Computed values

| compound | symmetry | method | result |
|---|---|---|---|
| A15 V3Sn | Pm-3n | PBEsol | bulk modulus B0 179 GPa |
| Ge1 Li1 Tl1 | F-43m, no. 216 | vdW-DF-cx | ΔEf -0.08 eV per atom |